Simulation summary

ordered Mg0.5Zn0.5O (R3m) by PBEsol -> lowest zone-center optical phonon frequency (negative if imaginary) 76.57 cm⁻¹, ⟨ε_∞⟩ 3.912, directionally averaged long-wavelength refractive index 1.978
scandium gallium aluminum nitride (Sc2Ga2AlN5) (I4mm) by PBE -> atomic volume 10.3 Å³/atom